{"formula": "Fe2 Ge1 Si1 Y1", "sg": "I4mm", "case": "(001) in-plane biaxial strain of +1.5%, no out-of-plane cell relaxation", "xc": "DFT (PBEsol)", "remark": "without LO-TO splitting", "highest phonon wavenumber at q = 0 (without LO–TO splitting) [cm⁻¹]": 418}